Simulation summary

O₂ as a molecular interstitial in a low-density model of amorphous InGaZnO₄ at 5.24 g/cm³, mean of void-adjacent sites by HSE06 (remark: a learned potential made the glass; not checked against measurements, and a related check on crystals missed) → effective Hubbard correlation energy U of the defect -0.08 eV
bare bixbyite In2O3(111), surface In atom (bonded to 5 O, and to S of the adsorbate; 0.8 Å below the adsorbate-free surface's top heavy atom; one of 2 alike) beside reacted EtSH (split into C2H5S (on In) and H (on O)), coverage 0.56 per nm² by r2SCAN ΔSCF on r2SCAN+rVV10 geometries (remark: its lab check passed, but had no case like this; other products may be lower) → In 3d5/2 relative binding energy (substrate line set to zero) 0.04 eV, initial-state component of the In 3d5/2 binding energy shift with respect to the substrate line 0.01 eV, final-state term of ΔE_B(In 3d5/2) relative to the substrate peak 0.03 eV